First-principles data

Formula	Space group	Theory	Remark	E_f [eV per atom]
LaCN2F	P21/m, no. 11	SCAN+rVV10	-	-1.99
YScIn2N4	P4mm	SevenNet-l3i5+D3(BJ) (machine-learned potential)	-	-0.91
Sr2BaIn	P4mm	GGA-PBEsol	-	-0.24
AgCuInGaTe4	I-4, no. 82	GGA-PBEsol	-	-0.22
Ca2AuZn2	Immm, no. 71	vdW-DF-cx	-	-0.45
Ba2ScBiO6	R-3, no. 148	mBEEF	-	-2.69
YVS4	I41/amd, no. 141	r²SCAN	-	-1.44
YRu2GeP	I4mm, no. 107	PET-OMat-S (machine-learned potential)	-	-0.87
TiTa5Pt2	P-4m2	SG4	-	-0.49
YAuSTe	R-3m, no. 166	r²SCAN	-	-1.25
Hf2Au3Cu	P4mm, no. 99	AM05	doubtful: it includes the strain energy of another functional's geometry	-0.48
Ca2AuBi	Fm-3m, no. 225	LDA	-	-0.90
Ti4PtS5Se5	P3m1, no. 156	HSE06	doubtful: it includes the strain energy of another functional's geometry	-1.18
AgCuIn2SeSTe2	P1, no. 1	GGA-PBEsol	-	-0.30
SrGe2Br6	C2/m, no. 12	SCAN	doubtful: it includes the strain energy of another functional's geometry	-1.28
LuScSe2BrCl	Pmm2, no. 25	r²SCAN+D3(BJ)	-	-2.19